Simulation summary

## tetragonal (P42/nmc) ZrO2 with Y on 6.25% of the cation sites and Cl on 3.12% of the anion sites, stress-free, one quasi-random Zr30Y2O62Cl2 cell
r2SCAN+rVV10 results
remark: the tetragonal cell is distorted, and is tetragonal only on average
mean Z* of Y: 3.95 e
mean Z* of Zr: 5.39 e
mean Z* of O: -2.70 e
mean Z* of Cl: -1.21 e